DFT results

Within PBEsol, SnTi2 in I4/mmm (lattice parameters set to Hf2Sn values) is found to have a theoretical band gap of 0.0 eV.